DFT results

HfTlB (No. 166) was studied in r²SCAN, where its heat of formation equals -0.45 eV per atom.
Within r²SCAN, Ca16Pt7 (No. 225) is found to have a heat of formation of -0.71 eV per atom.
Within HSE, Ba3Hf2Nb2O12 (No. 224) is found to have a heat of formation of -3.20 eV per atom.
Within r²SCAN, Y2ZnAl3 (Fmmm) is found to have a heat of formation of -0.54 eV per atom.
Within r²SCAN, SmPt3Ge (P4mm) is found to have a heat of formation of -0.99 eV per atom.
TiAu2 (I4/mmm) was studied in r²SCAN, where its heat of formation equals -0.48 eV per atom.
Within r²SCAN+rVV10, CsAsO3 (Pbcm) is found to have a heat of formation of -1.70 eV per atom.
Within r²SCAN+D4, 4Hb-tantalum diselenide is found to have a heat of formation of -0.94 eV per atom.
Mg11HfBeSi11As24 (No. 1) was studied in r²SCANh, where its heat of formation equals -0.43 eV per atom.
Hf7O13(TeO3) (No. 1) was studied in r²SCAN, where its heat of formation equals -3.43 eV per atom.
Sr2CuRuO6 (No. 8) was studied in r²SCAN, where its heat of formation equals -1.90 eV per atom.
Within r²SCAN, Ti10Si5Te2 (No. 68) is found to have a heat of formation of -0.77 eV per atom.